HSE06 ΔSCF on r²SCAN geometries gives the complex formed by Si replacing Hf and N at an interstitial site in monoclinic HfO2 (charge +3, atom: O with 1 N at 1.39 Å and 2 Hf at 2.18 to 2.37 Å, 1.4 Å from the defect) (remark: such values missed their lab check) an O 1s BE shift referenced to the same crystallographic site in the pristine host of 3.06 eV and an O 1s core-level shift with respect to the site-averaged pristine bulk value of 2.80 eV.
LAK ΔSCF on r²SCAN geometries predicts that an O atom (of a hydroxyl; neighbours Zn at 1.97 Å (which has 4 O), Zn at 2.10 Å (5 O), In at 2.18 Å (6 O); H at 0.993 Å; 0.99 Å from the defect) at interstitial H (charge -1; as a hydroxyl; nearest metals Zn at 2.4 Å, Zn at 2.5 Å, Zn at 2.6 Å, In at 2.6 Å and Ga at 2.8 Å) in non-crystalline InGaZnO4 (remark: a learned potential made the glass; it may ionize in a larger cell; metals trap two of the electrons, and in HSE06 such forms are almost never as stable as charge +1; without the cell's charged background, about 0.2 eV higher per unit of positive charge) has a XPS chemical shift ΔEb of the O 1s level relative to its mean in the defect-free film of 1.54 eV.
PBEsol ΔSCF on r²SCAN geometries gives a La monovacancy in hexagonal La2O3 (P-3m1) (charge -3, atom: O with 3 La at 2.29 to 2.32 Å, 2.5 Å from the defect) (remark: such values missed their lab check) an O 1s BE shift referenced to the same crystallographic site in the pristine host of -0.72 eV and an O 1s core-level shift with respect to the site-averaged pristine bulk value of -0.59 eV.
HSE06 ΔSCF on r²SCAN geometries gives a Si antisite on the Hf site in HfSiO4 (I41/amd) (charge -2, atom: O with 1 Si at 1.59 Å and 1 Hf at 2.06 Å, 2.6 Å from the defect) (remark: such values missed their lab check) an O 1s core-level shift relative to the perfect crystal of -1.88 eV.